ZrPd2In (space group P4/mmm)
functional: PBEsol
volume: 18.0 Å³/atom

Ta3W2 (space group #139)
functional: PBEsol
density of states within about 0.2 eV of the Fermi level: 0.854 states/eV per atom
shear modulus (Hill average): 68.65 GPa
Young's modulus (Hill average): 188.5 GPa
elastic constant C11: 359.8 GPa
elastic constant C12: 189.8 GPa
elastic constant C13: 192.6 GPa
measured: Ta0.6W0.4 (alloy, Im-3m): Young's modulus = 290 GPa (polycrystal, powder metallurgy, read from smoothed curve)